First-principles data

rVV10 gives Ca2GaSn (P4/mmm, tetragonal) a density of states within about 0.2 eV of the Fermi level of 0.420 states/eV per atom and a mean Fermi velocity of 7.655 10⁵ m/s.
DFT (LDA) predicts that HfTa2AlC4 (Pmmm) has a density of states within about 0.2 eV of the Fermi level of 0.213 states/eV per atom.
DFT-PBEsol predicts that PbBeSnTe3 (Imm2) has a density of states within about 0.2 eV of the Fermi level of 0.147 states/eV per atom.
DFT (r2SCAN) predicts that CoCrSiTi (F-43m, cubic) (remark: doubtful: the run may have ended in a false, metastable or unconverged electronic or spin state) has a density of states within about 0.2 eV of the Fermi level of 0.405 states/eV per atom, a mean Fermi velocity of 2.103 10⁵ m/s, a spin polarisation near the Fermi level of -3.97 %, a shear modulus (Hill average) of 53.04 GPa, a Young's modulus (Hill average) of 143.6 GPa and an elastic constant C11 of 191.1 GPa.